Calculated properties

At the GFN1-xTB (tight binding) level, monoclinic Pb₄SSe₂Te [P2/m, No. 10] shows a Hill shear modulus of 48.67 GPa, a Young's modulus E in the Hill approximation of 125.7 GPa, a ν_VRH of 0.291, a speed of sound (longitudinal, polycrystalline) of 4.274 km s⁻¹, a v_t (polycrystal) of 2.321 km s⁻¹ and a Debye characteristic temperature from elastic data of 259.1 K.

According to optPBE-vdW, orthorhombic LiCaZn₄Ga₂Al₂ [C222, No. 21] has a computed VBM–CBM gap of 0.00 eV.

At the PBEsol level, tetragonal BeIn₂SiN₄ [I4̄2m, No. 121] shows a bulk modulus of 170 GPa.

According to PET-OMat-S (machine-learned potential), tetragonal Co₈Sn [I4/mmm, No. 139] (remark: without LO-TO splitting) has a highest optical phonon frequency at Γ of 281 cm-1.

At the AK13 level, trigonal ZnSe [P3m1, No. 156] shows a computed direct gap E_g,dir of 2.707 eV. Experimentally, ZnSe (cubic, F-43m) has a band gap of 2.67 eV (300 K).

At the r2SCAN+D3(BJ) level, trigonal Be₆S₅O [P31m, No. 157] (+0.8% biaxial strain in the (0001) plane) shows an average volume per atom of 12.9 Å³ per atom.

According to r2SCAN, tetragonal Cr₂Ru₅Ir [I4/mmm, No. 139] (remark: not the ground state; doubtful) has an average DOS within approximately ±0.4 eV of the Fermi level of 1.053 states/eV per atom.

According to MACE-MPA-0 (machine-learned potential), rhombohedral Pb₂Sn₂S₃Se [R3̄m, No. 166] (-1.5% uniaxial strain along [0001]) (remark: without LO-TO splitting) has a highest optical phonon frequency at Γ of 240 cm-1.